Computed values

Compound  Case  Functional  Remark  Result
single gas-phase pair of neutral Mg and Cr atoms  lowest electronic state found, spin-unrestricted  scalar-relativistic r2SCAN  -  N↑ − N↓ at 1 Å separation 4; N↑ − N↓ at 1.1 Å separation 4; N↑ − N↓ at 1.6 Å separation 6; N↑ − N↓ at 1.8 Å separation 6; N↑ − N↓ at 2 Å separation 6; N↑ − N↓ at 2.2 Å separation 6
single gas-phase pair of neutral C and Ti atoms  lowest electronic state found, spin-unrestricted  scalar-relativistic CCSD(T)  unlike r2SCAN's  N↑ − N↓ at 0.4 Å separation 2; N↑ − N↓ at 0.45 Å separation 2; N↑ − N↓ at 0.5 Å separation 2
an isolated pair of neutral Rb and Tc atoms  lowest electronic state found, spin-unrestricted  scalar-relativistic LDA  unlike r2SCAN's  N↑ − N↓ at 0.3 Å separation 2; N↑ − N↓ at 1.6 Å separation 2; N↑ − N↓ at 1.8 Å separation 2; N↑ − N↓ at 2.2 Å separation 2
single gas-phase pair of neutral Pd and Te atoms  lowest electronic state found, spin-unrestricted  scalar-relativistic r2SCAN  spin-contaminated, so the true ground state's may differ  N↑ − N↓ at 0.5 Å separation 0.00
single gas-phase pair of neutral Zn and Nb atoms  lowest electronic state found, spin-unrestricted  scalar-relativistic Hartree-Fock  unlike r2SCAN's  N↑ − N↓ at 1.2 Å separation 5; N↑ − N↓ at 1.3 Å separation 5
an isolated pair of neutral Ge and Xe atoms  lowest electronic state found, spin-unrestricted  scalar-relativistic ωB97M-V  unlike r2SCAN's  N↑ − N↓ at 0.35 Å separation 2; N↑ − N↓ at 0.4 Å separation 2; N↑ − N↓ at 0.6 Å separation 2
an isolated pair of neutral Mg and Ca atoms  lowest electronic state found, spin-unrestricted  scalar-relativistic ωB97M-V  unlike r2SCAN's  N↑ − N↓ at 2.4 Å separation 0.00; N↑ − N↓ at 2.6 Å separation 0.00; N↑ − N↓ at 2.8 Å separation 0.00
single gas-phase pair of neutral C and Te atoms  lowest electronic state found, spin-unrestricted  scalar-relativistic MP2  unlike r2SCAN's  N↑ − N↓ at 1 Å separation 0.00
an isolated pair of neutral He and Mn atoms  lowest electronic state found, spin-unrestricted  scalar-relativistic r2SCAN  -  N↑ − N↓ at 1.3 Å separation 5; N↑ − N↓ at 1.4 Å separation 5; N↑ − N↓ at 1.5 Å separation 5; N↑ − N↓ at 1.6 Å separation 5; N↑ − N↓ at 1.8 Å separation 5; N↑ − N↓ at 2 Å separation 5
an isolated pair of neutral Mo and Cs atoms  lowest electronic state found, spin-unrestricted  scalar-relativistic ωB97M-V  unlike r2SCAN's  N↑ − N↓ at 1.2 Å separation 1
an isolated pair of neutral Cl and Xe atoms  lowest electronic state found, spin-unrestricted  scalar-relativistic r2SCAN  spin-contaminated, so the true ground state's may differ  N↑ − N↓ at 0.25 Å separation 1
single gas-phase pair of neutral He and Cd atoms  lowest electronic state found, spin-unrestricted  scalar-relativistic Hartree-Fock  unlike r2SCAN's  N↑ − N↓ at 0.8 Å separation 2
single gas-phase pair of neutral Zn and Cs atoms  lowest electronic state found, spin-unrestricted  scalar-relativistic r2SCAN  -  N↑ − N↓ at 0.3 Å separation 1; N↑ − N↓ at 0.35 Å separation 1; N↑ − N↓ at 0.4 Å separation 1; N↑ − N↓ at 0.45 Å separation 5; N↑ − N↓ at 0.5 Å separation 3; N↑ − N↓ at 0.6 Å separation 3
an isolated pair of neutral H and Cr atoms  lowest electronic state found, spin-unrestricted  scalar-relativistic ωB97M-V  unlike r2SCAN's  N↑ − N↓ at 0.5 Å separation 3; N↑ − N↓ at 0.6 Å separation 3; N↑ − N↓ at 0.7 Å separation 3
an isolated pair of neutral H and Au atoms  lowest electronic state found, spin-unrestricted  scalar-relativistic r2SCAN  -  N↑ − N↓ at 0.07 Å separation 0.00; N↑ − N↓ at 0.1 Å separation 0.00; N↑ − N↓ at 0.125 Å separation 0.00; N↑ − N↓ at 0.15 Å separation 0.00; N↑ − N↓ at 0.2 Å separation 0.00; N↑ − N↓ at 0.25 Å separation 0.00
an isolated pair of neutral Na and Y atoms  lowest electronic state found, spin-unrestricted  scalar-relativistic CCSD(T)  unlike r2SCAN's  N↑ − N↓ at 1 Å separation 2; N↑ − N↓ at 1.1 Å separation 2; N↑ − N↓ at 1.2 Å separation 2; N↑ − N↓ at 1.3 Å separation 2; N↑ − N↓ at 3 Å separation 2
single gas-phase pair of neutral Ag and Sn atoms  lowest electronic state found, spin-unrestricted  scalar-relativistic Hartree-Fock  unlike r2SCAN's  N↑ − N↓ at 0.4 Å separation 3; N↑ − N↓ at 0.7 Å separation 3; N↑ − N↓ at 1.8 Å separation 3; N↑ − N↓ at 2 Å separation 3; N↑ − N↓ at 2.2 Å separation 3; N↑ − N↓ at 2.4 Å separation 3
an isolated pair of neutral Ga and Cs atoms  lowest electronic state found, spin-unrestricted  scalar-relativistic PBE0  unlike r2SCAN's  N↑ − N↓ at 0.35 Å separation 2; N↑ − N↓ at 0.4 Å separation 2
single gas-phase pair of neutral S and I atoms  lowest electronic state found, spin-unrestricted  scalar-relativistic r2SCAN  -  N↑ − N↓ at 1.2 Å separation 1; N↑ − N↓ at 1.3 Å separation 1; N↑ − N↓ at 1.4 Å separation 1; N↑ − N↓ at 1.5 Å separation 1; N↑ − N↓ at 1.6 Å separation 1; N↑ − N↓ at 1.8 Å separation 1
single gas-phase pair of neutral P and Tc atoms  lowest electronic state found, spin-unrestricted  scalar-relativistic ωB97M-V  unlike r2SCAN's  N↑ − N↓ at 0.35 Å separation 2; N↑ − N↓ at 1.3 Å separation 0.00; N↑ − N↓ at 2 Å separation 2
single gas-phase pair of neutral P and Hg atoms  lowest electronic state found, spin-unrestricted  scalar-relativistic r2SCAN  -  N↑ − N↓ at 0.25 Å separation 1; N↑ − N↓ at 0.3 Å separation 1; N↑ − N↓ at 0.35 Å separation 1; N↑ − N↓ at 0.4 Å separation 1; N↑ − N↓ at 0.45 Å separation 1; N↑ − N↓ at 0.5 Å separation 1
an isolated pair of neutral Mo and Tl atoms  lowest electronic state found, spin-unrestricted  scalar-relativistic LDA  unlike r2SCAN's  N↑ − N↓ at 2 Å separation 3
single gas-phase pair of neutral V and Ni atoms  lowest electronic state found, spin-unrestricted  scalar-relativistic Hartree-Fock  unlike r2SCAN's  N↑ − N↓ at 0.25 Å separation 3
an isolated pair of neutral Ta and W atoms  lowest electronic state found, spin-unrestricted  scalar-relativistic r2SCAN  -  N↑ − N↓ at 1.2 Å separation 1; N↑ − N↓ at 1.3 Å separation 1; N↑ − N↓ at 1.4 Å separation 1; N↑ − N↓ at 1.5 Å separation 1; N↑ − N↓ at 1.6 Å separation 1; N↑ − N↓ at 1.8 Å separation 1